First-principles data

[r²SCAN] LaNi2As2 (201) in Pnma, NSP calculation (remark: perhaps lowered by a distortion): surface formation energy = 1.08 J/m²